Calculated properties

## Ba2TaN3 (C2/c, No. 15)
a fit to the RPA's screening (on r²SCAN's bands) results
inverse screening length: 1.30 Å⁻¹

## Sr6Ga7O16 (I-43d, No. 220), (100) surface plane
r2SCAN results
specific surface energy: 0.7 J/m²

## NiIrO4 (P2/c, No. 13)
r2SCAN results
calculated energy band gap: 0.0 eV

## Ba3Al5 (P63/mmc, No. 194), (0001) surface plane
r2SCAN results
specific surface energy: 0.5 J/m²

## Ti3Cu2 (I4/mmm, No. 139)
r²SCAN+rVV10 results
ΔHf: -0.1 eV atom⁻¹

## CuAsSe (Pbcn, No. 60)
r2SCAN results
bulk modulus B0: 68 GPa

## Ca2GaSnN (P21/m, No. 11)
r2SCAN results
average volume per atom: 22 Å3/atom

## PrRh2P2 (P4/nmm)
r2SCAN results
modulus of elasticity in shear: 74 GPa
elastic modulus: 193 GPa

## Bi2O2(SO4) (P21/c), (110) surface
r2SCAN results
specific surface energy: 0.4 J/m²

## TiNb2C2 (C2/c, No. 15)
r2SCAN results
ΔHf: -0.7 eV atom⁻¹

## ZnGa (Cmcm, No. 63)
revTPSS results
magnetization M: 0.0 μ_B/atom

## Nb3Ge (P42/n, No. 86)
r²SCAN+rVV10 results
ΔHf: -0.4 eV atom⁻¹